MgO₃Si [R32] / GGA-PBEsol / elastic constant C33: 452.8 GPa / elastic constant C44: 127.1 GPa / Poisson's ratio (Hill average): 0.250 / longitudinal speed of sound in a polycrystal: 9.992 km/s / transverse speed of sound in a polycrystal: 5.766 km/s / elastic Debye temperature: 926.0 K [experiment: MgO3Si (enstatite, Pbca): Debye temperature 719 K; MgO3Si (orthorhombic): Poisson's ratio 0.216 (single crystal, 298 K, Hill average from single-crystal elastic constants, Brillouin scattering); MgO3Si (perovskite, Pnma): longitudinal speed of sound 10.94 km/s (298 K), transverse speed of sound 6.53 km/s (298 K)]
rubidium lutetium sulfide RbLuS₂ [P6₃/mmc], on the lattice of RbScS2 / r2SCAN meta-GGA / static dielectric constant: 10.0
InGa4As5 [I-4m2] / r²SCAN+D4 / volume: 23.6 Å³ per atom
zirconium tantalum vanadium silicide ZrTa₂VSi₂ [Cm] / r2SCAN meta-GGA / resistivity at 300 K: 47.9 μΩ cm
calcium vanadium oxide Ca₂V₂O₇ [C2/m] / GGA-PBEsol / bulk modulus: 77 GPa
bismuth indium telluride BiInTe₂ [R3̄m] / HSE06 hybrid DFT / calculated band gap: 0.00 eV
Sc2In3Ga3N8 [P3m1] / HSE06 hybrid DFT / formation energy: -0.57 eV per atom
intermetallic ZrFe₂Ga [Fm3̄m], on the lattice of TiFe2Ga / GGA-PBEsol / density of states within about 0.2 eV of the Fermi level: 1.060 states/eV per atom / mean Fermi velocity: 2.161 10⁵ m/s / spin polarisation near the Fermi level: -55.73 % / largest spin moment on one atom: 0.386 μB